Q: What does PBEsol give for trigonal lithium niobate (-1% equibiaxial strain in (10-10))?
A: The unit-cell parameter c is 13.68 Å, the ρ_calc is 4.736 g/cm³, the average nearest-neighbor distance is 1.909 Å, the minimum first-shell coordination distance d_min of Li is 2.021 Å, the largest Li–ligand distance in the first coordination shell is 2.246 Å and the relative change in the (10-10) interplanar spacing is 0.686 %.
In the lab, unstrained LiNbO3 (R3c) shows a = 5.15, c = 13.864 Å (single crystal, 298 K, congruent composition) and a density of 4.7 g/cm³ (single crystal, Li-deficient).

Q: What does r2SCAN give for W3Re7 (space group P3m1)?
A: The E_f is 0.2 eV per atom.

Task: estimate the EAM (force field) result for ordered W0.75Mo0.25Fe2 (space group P3m1).
Answer: single-crystal elastic constant C44 86.04 GPa

Q: What does r2SCAN give for L12 MnPt3 (space group Pm-3m)?
A: The density of electronic states g(E) within roughly 0.2 eV on either side of the Fermi level is 0.675 states/eV per atom, the average v_F is 4.937 10⁵ m/s, the spin polarization ratio near the Fermi energy is 23.04 % and the largest local magnetic moment (spin contribution) is 4.003 μ_B.
Experiment gives it an ordered moment of 3.6 μB (Cu3Au type, for Mn, 77 K, neutron diffraction and magnetization).